With DFT-r2SCAN, we obtain for LaRhSn (space group Pnma) a zz component of the Sn electric-field-gradient tensor in its principal axis system of -10.1 ×10²¹ V/m² and a Sn quadrupolar asymmetry parameter ηQ of 0.33.

Calculations on CuHf2Zn (space group Amm2) with DFT-r2SCAN yield a zz component of the Cu electric-field-gradient tensor in its principal axis system of 6.08 ×10²¹ V/m², a Cu quadrupolar asymmetry parameter ηQ of 0.08, a Cu quadrupolar coupling constant CQ (absolute value) of 32.4 MHz, a highest ν_NQR(Cu) of 16.2 MHz, a zz component of the Zn electric-field-gradient tensor in its principal axis system of 7.43 ×10²¹ V/m² and a Zn quadrupolar asymmetry parameter ηQ of 0.05.

With DFT-r2SCAN, we obtain for Y3MgRhIr2Zn2 (space group Amm2) a zz component of the Zn electric-field-gradient tensor in its principal axis system of -2.08 ×10²¹ V/m², a Zn quadrupolar asymmetry parameter ηQ of 0.62, a Zn quadrupolar coupling constant CQ (absolute value) of 6.13 MHz and a highest ν_NQR(Zn) of 1.73 MHz.

With DFT-r2SCAN, we obtain for BaO8S2Te (space group C2/m) a zz component of the S electric-field-gradient tensor in its principal axis system of -3.20 ×10²¹ V/m², a S quadrupolar asymmetry parameter ηQ of 0.49, a S quadrupolar coupling constant CQ (absolute value) of 5.36 MHz and a highest ν_NQR(S) of 2.79 MHz.

Calculations on F7RbVZr (space group Cmcm) with r2SCAN+U yield a zz component of the Rb electric-field-gradient tensor in its principal axis system of -5.05 ×10²¹ V/m², a Rb quadrupolar asymmetry parameter ηQ of 0.45, a Rb quadrupolar coupling constant CQ (absolute value) of 16.3 MHz, a highest ν_NQR(Rb) of 8.42 MHz, a zz component of the Zr electric-field-gradient tensor in its principal axis system of -4.32 ×10²¹ V/m² and a Zr quadrupolar asymmetry parameter ηQ of 0.71.

With DFT-r2SCAN, we obtain for Ag2BaF8Ga (space group P-1) a zz component of the Ga electric-field-gradient tensor in its principal axis system of 2.13 ×10²¹ V/m², a Ga quadrupolar asymmetry parameter ηQ of 0.80, a Ga quadrupolar coupling constant CQ (absolute value) of 8.82 MHz and a highest ν_NQR(Ga) of 4.86 MHz.

Calculations on PSn2Ti6 (space group P-62m) with DFT-r2SCAN yield a zz component of the Sn electric-field-gradient tensor in its principal axis system of 13.9 ×10²¹ V/m², a Sn quadrupolar asymmetry parameter ηQ of 0.00, a zz component of the P electric-field-gradient tensor in its principal axis system of -2.01 ×10²¹ V/m² and a P quadrupolar asymmetry parameter ηQ of 0.00.

Calculations on Li2AgAsSe4 (space group I-4) with r2SCAN+rVV10 yield a zz component of the Se electric-field-gradient tensor in its principal axis system of 50.7 ×10²¹ V/m² and a Se quadrupolar asymmetry parameter ηQ of 0.19.

Calculations on AuBa3Rh (space group P2_1/m) with DFT-r2SCAN yield a zz component of the Rh electric-field-gradient tensor in its principal axis system of 3.27 ×10²¹ V/m² and a Rh quadrupolar asymmetry parameter ηQ of 0.01.

Calculations on AgNbRb2Te4 (space group Fddd) with r2SCAN+rVV10 yield a zz component of the Nb electric-field-gradient tensor in its principal axis system of -1.51 ×10²¹ V/m², a Nb quadrupolar asymmetry parameter ηQ of 0.34, a Nb quadrupolar coupling constant CQ (absolute value) of 11.7 MHz, a highest ν_NQR(Nb) of 1.93 MHz, a zz component of the Te electric-field-gradient tensor in its principal axis system of 13.4 ×10²¹ V/m² and a Te quadrupolar asymmetry parameter ηQ of 0.51.

With DFT-r2SCAN, we obtain for Hf4CuZn3 (space group P4/mmm) a zz component of the Cu electric-field-gradient tensor in its principal axis system of -1.33 ×10²¹ V/m², a Cu quadrupolar asymmetry parameter ηQ of 0.00, a Cu quadrupolar coupling constant CQ (absolute value) of 7.08 MHz and a highest ν_NQR(Cu) of 3.54 MHz.

Calculations on MgAg3Al2 (space group P4/mmm) with DFT-r2SCAN yield a zz component of the Mg electric-field-gradient tensor in its principal axis system of 0.36 ×10²¹ V/m², a Mg quadrupolar asymmetry parameter ηQ of 0.00, a Mg quadrupolar coupling constant CQ (absolute value) of 1.73 MHz, a highest ν_NQR(Mg) of 0.518 MHz, a zz component of the Al electric-field-gradient tensor in its principal axis system of -0.42 ×10²¹ V/m² and an Al quadrupolar asymmetry parameter ηQ of 0.00.